Calculated properties

We ran r2SCAN+rVV10 on MgGe2Bi2 (#156) and found that its density is 7.04 g/cm³, its energy above competing phases is 79 meV/atom, its cohesive energy is 3.03 eV/atom and its states at Fermi level is 0.14 per eV per atom.

We ran r2SCAN+rVV10 on Tl2CdSnTe4 (#121) and found that its density is 7.28 g/cm³, its energy above competing phases is -16 meV/atom and its cohesive energy is 2.80 eV/atom.

When CuCoIn2Se5 (#147) is calculated with r2SCAN+rVV10, the density is 5.75 g/cm³, the energy above competing phases is 130 meV/atom, the cohesive energy is 3.50 eV/atom and the states at Fermi level is 0.16 per eV per atom.

We ran r²SCAN on CuZr2N3 (#166) and found that its density is 6.03 g/cm³, its energy above competing phases is 36 meV/atom and its cohesive energy is 6.31 eV/atom.

We ran r²SCAN on SrSn2Se5 (P21/m) and found that its density is 5.21 g/cm³, its energy above competing phases is 70 meV/atom, its cohesive energy is 3.46 eV/atom and its states at Fermi level is 0.14 per eV per atom.

When Ti2O2(BO3) (#63) is calculated with r²SCAN, the density is 3.74 g/cm³, the energy above competing phases is 88 meV/atom, the cohesive energy is 6.68 eV/atom and the states at Fermi level is 0.28 per eV per atom.

We ran r2SCAN+rVV10 on KCrSb (#129) and found that its density is 3.99 g/cm³, its energy above competing phases is 68 meV/atom, its cohesive energy is 2.80 eV/atom and its states at Fermi level is 0.44 per eV per atom.

When SrLa3SbSe4 (#11) is calculated with r²SCAN, the density is 5.64 g/cm³, the cohesive energy is 5.03 eV/atom and the states at Fermi level is 0.026 per eV per atom.

We ran r²SCAN on Zr2CrMn2Pd13 (#189) and found that its density is 10.33 g/cm³, its energy above competing phases is 100 meV/atom, its cohesive energy is 4.62 eV/atom and its states at Fermi level is 0.41 per eV per atom.

We ran r2SCAN+U on CoFe2In3GaO10 (#160) and found that its density is 6.18 g/cm³ and its energy above competing phases is 18 meV/atom.

We ran r²SCAN on PdVSe4 (R-3m) and found that its density is 5.74 g/cm³, its energy above competing phases is 48 meV/atom, its cohesive energy is 3.69 eV/atom and its states at Fermi level is 0.25 per eV per atom.

When marcasite-type RuN2 is calculated with r²SCAN, the density is 7.93 g/cm³, the energy above competing phases is 285 meV/atom and the states at Fermi level is 0.34 per eV per atom.

We ran r2SCAN+rVV10 on PtSiSb2 (#123) and found that its density is 8.49 g/cm³, its energy above competing phases is 240 meV/atom, its cohesive energy is 4.29 eV/atom and its states at Fermi level is 0.39 per eV per atom.

We ran r²SCAN on MgPdTe2 (P4/mmm) (no spin) and found that its density is 6.82 g/cm³, its cohesive energy is 3.18 eV/atom and its states at Fermi level is 0.313 per eV per atom.

We ran r²SCAN on La4Co5Ru (#12) and found that its density is 7.80 g/cm³, its energy above competing phases is 53 meV/atom, its cohesive energy is 4.64 eV/atom and its states at Fermi level is 0.61 per eV per atom.

We ran r2SCAN+rVV10 on YSnVS5 (#11) and found that its density is 4.22 g/cm³, its energy above competing phases is 119 meV/atom, its cohesive energy is 4.74 eV/atom and its states at Fermi level is 0.23 per eV per atom.